Crystal & Symmetry & Theory & Result \\
\hline
Ti2CoNi & Amm2 & r²SCAN & worst-axis ρ0λ 15.6 ×10⁻¹⁶ Ω m² \\
Bi2FeAlO6 & R3 & r²SCAN+U & magnitude of the Fe spin magnetic moment with spin-orbit coupling 3.95 Bohr magnetons \\
La8AuIn2 & C2/m & r²SCAN & stiffness matrix element C44 19.0 GPa; stiffness matrix element C55 10.1 GPa; stiffness matrix element C66 16.5 GPa; stiffness matrix element C15 -3.3 GPa; stiffness matrix element C25 4.9 GPa; stiffness matrix element C35 -5.0 GPa \\
Ag2CoTi2S6 & C2/m & r²SCAN & electric field gradient Vzz at Ti 3.56 ×10²¹ V/m²; titanium electric field gradient (EFG) asymmetry parameter 0.26; magnitude of the Ti quadrupole coupling constant 21.2 MHz; highest zero-field quadrupole resonance frequency of the Ti nuclei 4.52 MHz \\
Y2CoAl4Si2 & I4/mmm & r²SCAN & average Bader volume of Y 16.1 Å^3; average Bader volume of Co 31.9 Å^3; average Bader volume of Al 8.7 Å^3; average Bader volume of Si 31.1 Å^3 \\
Na2Cr2SnSe6 & C2/m & r²SCAN shifted to the HSE06 gap & refractive index along c* at a wavelength of 589 nm 2.88; RI at 589 nm (along b) 4.02; refractive index along the a axis at 589 nm 4.02 \\
NaCl-type plutonium antimonide & - & r²SCAN+rVV10 & unscreened Drude plasma energy 1.61 eV; lowest plasmon energy 10.94 eV; solar absorptance at zero transmittance 60 %; visible light transmittance of a 10 nm film 39 %; mean interband ε″ (800–2500 nm) 16 \\
AlSnIrO6 & P-31c & r²SCAN & minimum aluminum–oxygen bond distance d_min 1.89 Å; minimum iridium–oxygen bond distance d_min 1.96 Å; minimum tin–oxygen bond distance d_min 2.09 Å \\
VNi3Ir & Cm & r²SCAN & nearest-neighbour Ni–Ni distance 2.49 Å; minimum vanadium–nickel bond distance d_min 2.50 Å; minimum vanadium–iridium bond distance d_min 2.51 Å \\
W2Mo5 & C2/m & r²SCAN & DOS at EF 0.51 per eV per atom \\
YCu2Au4 & I4/mmm & r²SCAN & CIELAB lightness L* 82; CIELAB red-green coordinate a* 1; colour coordinate b* 6; C* value in CIELAB color space 6 \\
SrLaPd4In2 & P-6m2 & r²SCAN & shear modulus μ 28.0 GPa; modulus of elasticity in tension 73.4 GPa; transverse contraction ratio 0.31; mass density 8.03 g/cc; B 59.9 GPa; AU 0.36 \\